Computed values

With HSE06 on r2SCAN geometries, we obtain for the F-43m phase of AlSb with Se-for-Sb substitution at 6.25% of the Sb positions (doping level 1.1×10²¹ cm⁻³) (ordered neutral dopants, r2SCAN+rVV10 lattice parameters of the pristine host, spin-orbit coupling neglected) (remark: not checked against measurements; its carriers are neither clearly free nor bound) a theoretical mean energy of the impurity band in the gap (above the valence band edge) of 1.78 eV, a theoretical bottom of the impurity band in the gap (above the valence band edge) of 1.47 eV, a theoretical top of the impurity band in the gap (above the valence band edge) of 2.02 eV, a filling of the impurity band in the gap of 50 %, a share on Se of the impurity band in the gap of 7 % and a share on Se's neighbors of the impurity band in the gap of 20 %.
Calculations on O-site-doped In2O3 (Ia-3) with [S]/([S] + [O]) = 1.04% (4.8×10²⁰ cm⁻³) (periodically doped with neutral impurities, r2SCAN cell parameters from before doping, excluding SOC) with LAK on r2SCAN geometries (remark: not checked against measurements) yield a theoretical mean energy of the impurity band in the gap (above the valence band edge) of 0.29 eV, a theoretical bottom of the impurity band in the gap (above the valence band edge) of 0.20 eV, a theoretical top of the impurity band in the gap (above the valence band edge) of 0.39 eV, a filling of the impurity band in the gap of 100 %, a share on S of the impurity band in the gap of 22 % and a share on S's neighbors of the impurity band in the gap of 7 %.
Calculations on monoclinic β-Ga2O3 (C2/m) with 4.17% of the Ga atoms replaced by P (1.6×10²¹ cm⁻³) (charge-neutral periodic doping, site bonded to 4 oxygen atoms, cell fixed to the undoped r2SCAN lattice, dopant site symmetry m, no spin-orbit interaction) with DFT (r2SCAN) (remark: not checked against measurements; another form is close in energy, and other methods may prefer it) yield a theoretical mean energy of the impurity band in the gap (above the valence band edge) of 2.42 eV, a theoretical bottom of the impurity band in the gap (above the valence band edge) of 2.08 eV, a theoretical top of the impurity band in the gap (above the valence band edge) of 2.50 eV, a filling of the impurity band in the gap of 100 %, a share on P of the impurity band in the gap of 33 % and a share on P's neighbors of the impurity band in the gap of 44 %.
Calculations on diamond (Fd-3m structure) in which tellurium substitutes for 1.56% of the carbon atoms (2.8×10²¹ impurities per cubic centimeter) (ordered neutral dopants, r2SCAN lattice parameters of the pristine host, site symmetry 3m, spin-orbit coupling neglected) with DFT (r2SCAN) (remark: not checked against measurements; another form is close in energy, and other methods may prefer it) yield a theoretical mean energy of the impurity band in the gap (above the valence band edge) of 3.64 eV, a theoretical bottom of the impurity band in the gap (above the valence band edge) of 3.16 eV, a theoretical top of the impurity band in the gap (above the valence band edge) of 3.87 eV, a filling of the impurity band in the gap of 100 %, a share on Te of the impurity band in the gap of 35 % and a share on Te's neighbors of the impurity band in the gap of 32 %.